Calculated properties

Formula	Theory	Remark	Result
hexagonal Ru(0001) deposited on 1:2 ordered perovskite Ba₃MgNb₂O₉(11-20)	r2SCAN+rVV10	this method failed a lab check: work of separation	work of separation 1.47 J m-2
Fm-3m LaSe(100) on Pm-3m RuAl(100)	r2SCAN+rVV10	-	work of separation 3.08 J m-2; shortest distance across the interface 2.68 Å; work function of LaSe minus that of RuAl -2.16 eV
trigonal CaMg₂N₂(10-11) deposited on trigonal SrMg₂N₂(10-11), lattice match 3	r2SCAN+rVV10	-	work of separation 2.19 J m-2; shortest distance across the interface 2.12 Å; interface dipole barrier 0.467 eV
bilayer CaCl2O4	r2SCAN+rVV10	-	work of separation 0.332 J m-2; interlayer sliding stiffness 38.9 GPa/nm; vertical gap between the layers' outermost atomic centres 1.85 Å
Pmc21 InGaN2(010) [wurtzite (10-10)] on Pna21 CdP2(100)	r2SCAN+rVV10	-	work of separation 1.50 J m-2; shortest distance across the interface 2.22 Å; interface dipole barrier 0.0824 eV
cubic TiIr₃(110) deposited on cubic CdF₂(110), lattice match 2	r2SCAN+rVV10	this method failed a lab check: work of separation	work of separation 1.80 J m-2
cubic CuI(100) deposited on tetragonal AuI(001)	r2SCAN+rVV10	-	work of separation 0.270 J m-2; shortest distance across the interface 2.73 Å; interface dipole barrier 1.49 eV
cubic TiN(100) deposited on NaCl-type NaH(100)	r2SCAN+rVV10	this method failed a lab check: work of separation	work of separation 0.467 J m-2
tetragonal SnF₄(001) deposited on tetragonal HfO₂(001)	r2SCAN+rVV10	-	work of separation 1.17 J m-2; shortest distance across the interface 2.02 Å; interface dipole barrier 1.82 eV
R-3m PdCoO2(01-15) on Fddd TiSi2(010)	r2SCAN+rVV10	-	work of separation 3.54 J m-2; shortest distance across the interface 1.70 Å; work function of PdCoO₂ minus that of TiSi₂ -0.0523 eV
I4/mmm BaO2(001) on R-3m GeSb2Te4(0001)	r2SCAN+rVV10	-	work of separation 0.348 J m-2; shortest distance across the interface 3.37 Å; interface dipole barrier -0.220 eV
tetragonal CuGaSe₂(110) deposited on perovskite CaSnO₃(100)	r2SCAN+rVV10	-	work of separation 1.18 J m-2; shortest distance across the interface 1.90 Å; interface dipole barrier 0.770 eV